binary-encounter-Bethe (BEB) theory on Hartree-Fock orbitals with an ωB97M-V threshold gives gaseous RhCl(OH) (name: chloro(hydroxo)rhodium) (remark: not checked against measurements; Hartree-Fock's electronic state may differ from DFT's) a total electron-impact ionization cross section Q_ion(100 eV) of 9.57 Å², a total electron-impact ionization cross section Q_ion(200 eV) of 7.92 Å², a total electron-impact ionization cross section Q_ion(500 eV) of 4.82 Å² and a total electron-impact ionization cross section Q_ion(1000 eV) of 2.97 Å². binary-encounter-Bethe (BEB) theory on Hartree-Fock orbitals with an ωB97M-V threshold predicts that gaseous AlOF (name: fluorooxoaluminium) (remark: not checked against measurements) has a total electron-impact ionization cross section Q_ion(100 eV) of 5.41 Å², a total electron-impact ionization cross section Q_ion(200 eV) of 4.55 Å², a total electron-impact ionization cross section Q_ion(500 eV) of 2.81 Å² and a total electron-impact ionization cross section Q_ion(1000 eV) of 1.74 Å². binary-encounter-Bethe (BEB) theory on Hartree-Fock orbitals with an ωB97M-V threshold gives gaseous As(CF3)2 (name: bis(trifluoromethyl)arsenic) (remark: not checked against measurements) a total electron-impact ionization cross section Q_ion(100 eV) of 11.0 Å², a total electron-impact ionization cross section Q_ion(200 eV) of 10.0 Å², a total electron-impact ionization cross section Q_ion(500 eV) of 6.63 Å² and a total electron-impact ionization cross section Q_ion(1000 eV) of 4.22 Å². binary-encounter-Bethe (BEB) theory on Hartree-Fock orbitals with an ωB97M-V threshold predicts that gaseous ScCl2(NCO) (name: dichloro(isocyanato)scandium) (remark: not checked against measurements; Hartree-Fock's electronic state may differ from DFT's) has a total electron-impact ionization cross section Q_ion(100 eV) of 12.7 Å², a total electron-impact ionization cross section Q_ion(200 eV) of 10.3 Å², a total electron-impact ionization cross section Q_ion(500 eV) of 6.18 Å² and a total electron-impact ionization cross section Q_ion(1000 eV) of 3.78 Å². binary-encounter-Bethe (BEB) theory on Hartree-Fock orbitals with an ωB97M-V threshold predicts that gaseous RuF2Cl (name: chlorodifluororuthenium) (remark: not checked against measurements; Hartree-Fock's electronic state may differ from DFT's) has a total electron-impact ionization cross section Q_ion(100 eV) of 8.77 Å², a total electron-impact ionization cross section Q_ion(200 eV) of 7.60 Å², a total electron-impact ionization cross section Q_ion(500 eV) of 4.82 Å² and a total electron-impact ionization cross section Q_ion(1000 eV) of 3.02 Å². binary-encounter-Bethe (BEB) theory on Hartree-Fock orbitals with an ωB97M-V threshold predicts that gaseous ScCl2(SH) (name: dichloro(sulfanyl)scandium) (remark: not checked against measurements; Hartree-Fock's electronic state may differ from DFT's) has a total electron-impact ionization cross section Q_ion(100 eV) of 12.5 Å², a total electron-impact ionization cross section Q_ion(200 eV) of 9.64 Å², a total electron-impact ionization cross section Q_ion(500 eV) of 5.53 Å² and a total electron-impact ionization cross section Q_ion(1000 eV) of 3.32 Å². binary-encounter-Bethe (BEB) theory on Hartree-Fock orbitals with an ωB97M-V threshold predicts that gaseous SiMeCl3 (name: trichloro(methyl)silane) (remark: not checked against measurements) has a total electron-impact ionization cross section Q_ion(100 eV) of 13.9 Å², a total electron-impact ionization cross section Q_ion(200 eV) of 10.8 Å², a total electron-impact ionization cross section Q_ion(500 eV) of 6.18 Å² and a total electron-impact ionization cross section Q_ion(1000 eV) of 3.71 Å². binary-encounter-Bethe (BEB) theory on Hartree-Fock orbitals with an ωB97M-V threshold predicts that gaseous GeMeCl3 (name: trichloro(methyl)germane) (remark: not checked against measurements) has a total electron-impact ionization cross section Q_ion(100 eV) of 13.9 Å², a total electron-impact ionization cross section Q_ion(200 eV) of 10.8 Å², a total electron-impact ionization cross section Q_ion(500 eV) of 6.20 Å² and a total electron-impact ionization cross section Q_ion(1000 eV) of 3.72 Å². binary-encounter-Bethe (BEB) theory on Hartree-Fock orbitals with an ωB97M-V threshold gives gaseous BMe2(CH2tBu) (name: dimethyl(neopentyl)borane) (remark: not checked against measurements) a total electron-impact ionization cross section Q_ion(100 eV) of 20.4 Å², a total electron-impact ionization cross section Q_ion(200 eV) of 16.1 Å², a total electron-impact ionization cross section Q_ion(500 eV) of 9.36 Å² and a total electron-impact ionization cross section Q_ion(1000 eV) of 5.66 Å². binary-encounter-Bethe (BEB) theory on Hartree-Fock orbitals with an ωB97M-V threshold predicts that gaseous i-C3F7OCH3 (name: heptafluoroisopropyl methyl ether) (remark: not checked against measurements) has a total electron-impact ionization cross section Q_ion(100 eV) of 13.8 Å², a total electron-impact ionization cross section Q_ion(200 eV) of 12.9 Å², a total electron-impact ionization cross section Q_ion(500 eV) of 8.64 Å² and a total electron-impact ionization cross section Q_ion(1000 eV) of 5.53 Å². binary-encounter-Bethe (BEB) theory on Hartree-Fock orbitals with an ωB97M-V threshold predicts that gaseous TiCl3(NH2) (name: amidotrichlorotitanium) (remark: not checked against measurements; Hartree-Fock's electronic state may differ from DFT's) has a total electron-impact ionization cross section Q_ion(100 eV) of 13.9 Å², a total electron-impact ionization cross section Q_ion(200 eV) of 11.1 Å², a total electron-impact ionization cross section Q_ion(500 eV) of 6.49 Å² and a total electron-impact ionization cross section Q_ion(1000 eV) of 3.94 Å². binary-encounter-Bethe (BEB) theory on Hartree-Fock orbitals with an ωB97M-V threshold gives gaseous BCl2(OMe) (name: dichloro(methoxy)borane) (remark: not checked against measurements) a total electron-impact ionization cross section Q_ion(100 eV) of 11.2 Å², a total electron-impact ionization cross section Q_ion(200 eV) of 8.98 Å², a total electron-impact ionization cross section Q_ion(500 eV) of 5.30 Å² and a total electron-impact ionization cross section Q_ion(1000 eV) of 3.22 Å². binary-encounter-Bethe (BEB) theory on Hartree-Fock orbitals with an ωB97M-V threshold predicts that gaseous ZrH3Cl (name: chlorotrihydridozirconium) (remark: not checked against measurements; Hartree-Fock's electronic state may differ from DFT's) has a total electron-impact ionization cross section Q_ion(100 eV) of 8.53 Å², a total electron-impact ionization cross section Q_ion(200 eV) of 6.54 Å², a total electron-impact ionization cross section Q_ion(500 eV) of 3.74 Å² and a total electron-impact ionization cross section Q_ion(1000 eV) of 2.25 Å². binary-encounter-Bethe (BEB) theory on Hartree-Fock orbitals with an ωB97M-V threshold gives gaseous GaFBr2 (name: dibromofluorogallium) (remark: not checked against measurements) a total electron-impact ionization cross section Q_ion(100 eV) of 10.2 Å², a total electron-impact ionization cross section Q_ion(200 eV) of 8.26 Å², a total electron-impact ionization cross section Q_ion(500 eV) of 5.04 Å² and a total electron-impact ionization cross section Q_ion(1000 eV) of 3.14 Å². binary-encounter-Bethe (BEB) theory on Hartree-Fock orbitals with an ωB97M-V threshold gives gaseous ZnHMe (name: hydrido(methyl)zinc) (remark: not checked against measurements) a total electron-impact ionization cross section Q_ion(100 eV) of 6.28 Å², a total electron-impact ionization cross section Q_ion(200 eV) of 5.19 Å², a total electron-impact ionization cross section Q_ion(500 eV) of 3.30 Å² and a total electron-impact ionization cross section Q_ion(1000 eV) of 2.11 Å². binary-encounter-Bethe (BEB) theory on Hartree-Fock orbitals with an ωB97M-V threshold predicts that gaseous SiF2ClI (name: chlorodifluoroiodosilane) (remark: not checked against measurements) has a total electron-impact ionization cross section Q_ion(100 eV) of 11.1 Å², a total electron-impact ionization cross section Q_ion(200 eV) of 8.91 Å², a total electron-impact ionization cross section Q_ion(500 eV) of 5.30 Å² and a total electron-impact ionization cross section Q_ion(1000 eV) of 3.24 Å². binary-encounter-Bethe (BEB) theory on Hartree-Fock orbitals with an ωB97M-V threshold gives gaseous IF2 (name: iodine difluoride) (remark: not checked against measurements) a total electron-impact ionization cross section Q_ion(100 eV) of 5.84 Å², a total electron-impact ionization cross section Q_ion(200 eV) of 5.03 Å², a total electron-impact ionization cross section Q_ion(500 eV) of 3.16 Å² and a total electron-impact ionization cross section Q_ion(1000 eV) of 1.97 Å². binary-encounter-Bethe (BEB) theory on Hartree-Fock orbitals with an ωB97M-V threshold predicts that gaseous B(CF3) (name: (trifluoromethyl)boron) (remark: not checked against measurements) has a total electron-impact ionization cross section Q_ion(100 eV) of 5.94 Å², a total electron-impact ionization cross section Q_ion(200 eV) of 5.35 Å², a total electron-impact ionization cross section Q_ion(500 eV) of 3.50 Å² and a total electron-impact ionization cross section Q_ion(1000 eV) of 2.23 Å². binary-encounter-Bethe (BEB) theory on Hartree-Fock orbitals with an ωB97M-V threshold predicts that gaseous Al2Cl6 (name: aluminium trichloride dimer) (remark: not checked against measurements) has a total electron-impact ionization cross section Q_ion(100 eV) of 20.7 Å², a total electron-impact ionization cross section Q_ion(200 eV) of 16.0 Å², a total electron-impact ionization cross section Q_ion(500 eV) of 9.16 Å² and a total electron-impact ionization cross section Q_ion(1000 eV) of 5.49 Å². binary-encounter-Bethe (BEB) theory on Hartree-Fock orbitals with an ωB97M-V threshold predicts that gaseous NtBu (name: tert-butylnitrene) (remark: not checked against measurements) has a total electron-impact ionization cross section Q_ion(100 eV) of 11.7 Å², a total electron-impact ionization cross section Q_ion(200 eV) of 9.39 Å², a total electron-impact ionization cross section Q_ion(500 eV) of 5.55 Å² and a total electron-impact ionization cross section Q_ion(1000 eV) of 3.37 Å². binary-encounter-Bethe (BEB) theory on Hartree-Fock orbitals with an ωB97M-V threshold predicts that gaseous SiCl4 (name: silicon tetrachloride) (remark: not checked against measurements) has a total electron-impact ionization cross section Q_ion(100 eV) of 13.8 Å², a total electron-impact ionization cross section Q_ion(200 eV) of 10.7 Å², a total electron-impact ionization cross section Q_ion(500 eV) of 6.12 Å² and a total electron-impact ionization cross section Q_ion(1000 eV) of 3.67 Å². binary-encounter-Bethe (BEB) theory on Hartree-Fock orbitals with an ωB97M-V threshold gives gaseous GaH2(OMe) (name: dihydrido(methoxo)gallium) (remark: not checked against measurements) a total electron-impact ionization cross section Q_ion(100 eV) of 8.22 Å², a total electron-impact ionization cross section Q_ion(200 eV) of 6.80 Å², a total electron-impact ionization cross section Q_ion(500 eV) of 4.24 Å² and a total electron-impact ionization cross section Q_ion(1000 eV) of 2.67 Å². binary-encounter-Bethe (BEB) theory on Hartree-Fock orbitals with an ωB97M-V threshold gives gaseous ZrCl3(OSiH3) (name: trichloro(siloxo)zirconium) (remark: not checked against measurements; Hartree-Fock's electronic state may differ from DFT's) a total electron-impact ionization cross section Q_ion(100 eV) of 16.8 Å², a total electron-impact ionization cross section Q_ion(200 eV) of 13.3 Å², a total electron-impact ionization cross section Q_ion(500 eV) of 7.75 Å² and a total electron-impact ionization cross section Q_ion(1000 eV) of 4.69 Å². binary-encounter-Bethe (BEB) theory on Hartree-Fock orbitals with an ωB97M-V threshold predicts that gaseous SeH(CF3) (name: hydrido(trifluoromethyl)selenium) (remark: not checked against measurements) has a total electron-impact ionization cross section Q_ion(100 eV) of 7.91 Å², a total electron-impact ionization cross section Q_ion(200 eV) of 6.83 Å², a total electron-impact ionization cross section Q_ion(500 eV) of 4.32 Å² and a total electron-impact ionization cross section Q_ion(1000 eV) of 2.71 Å².